r²SCAN+SOC gives the (11-20) surface of CsKCd2Sb2 (P-3m1) (9.6 Å film) a specific surface energy of 0.38 J/m².
r²SCAN predicts that the AlAu₄Ti₃(100) surface (I4/mmm) (film thickness 4.4 Å) (remark: doubtful: it includes the strain energy of another functional's geometry) has a specific surface energy of 1.41 J/m².
HSE predicts that the GaTi₅Sb₂(101) surface (I4/mcm) (film thickness 6.9 Å) (remark: doubtful: it includes the strain energy of another functional's geometry) has a specific surface energy of 1.72 J/m².
HSE gives the Sc₄O(110) surface (Cmce) (film thickness 8.4 Å) (remark: doubtful: it includes the strain energy of another functional's geometry) a specific surface energy of 1.48 J/m².
HSEsol gives the rhombohedral Ni₃Se₂(10-10) surface (film thickness 6.9 Å) (remark: doubtful: it includes the strain energy of another functional's geometry) a specific surface energy of 0.96 J/m².
GGA-PBEsol predicts that the Co₂SrGeP(100) surface (I4mm) (film thickness 7.5 Å) has a specific surface energy of 1.42 J/m².
LDA gives the (010) surface of MoIr2 (Cmcm) (14.3 Å film) (remark: doubtful: it includes the strain energy of another functional's geometry) a specific surface energy of 4.04 J/m².
PET-OMAD-S (machine-learned potential) gives the (100) surface of K2CaSn2S4 (C2/m) (13.0 Å film) a specific surface energy of 0.33 J/m².
GGA-PBEsol predicts that the Pd₃Se₄(110) surface (C2/m) (film thickness 10.9 Å) has a specific surface energy of 0.56 J/m².
r²SCAN+rVV10 gives the Ag₃PdLa₄(110) surface (P4/mmm) (film thickness 7.9 Å) a specific surface energy of 1.00 J/m².
LDA predicts that the Pt₃Fe(100) surface (I4/mmm) (film thickness 7.7 Å) (remark: doubtful: it includes the strain energy of another functional's geometry) has a specific surface energy of 2.71 J/m².
GGA-PBEsol gives the PtIrTe₆(10-10) surface (R-3) (film thickness 9.4 Å) a specific surface energy of 0.67 J/m².
N12 gives the beta-Ta₂N(11-20) surface (film thickness 7.9 Å) (remark: doubtful: it includes the strain energy of another functional's geometry) a specific surface energy of 3.49 J/m².
GGA-PBEsol gives the Ta₃O₇F(010) surface (Cmmm) (film thickness 16.0 Å) a specific surface energy of 1.26 J/m².
r²SCAN predicts that the MnMoNbTa(110) surface (F-43m) (film thickness 8.8 Å) has a specific surface energy of 2.89 J/m².
r²SCAN gives the Ni₃B(100) surface (Cmcm) (film thickness 6.8 Å) a specific surface energy of 2.81 J/m².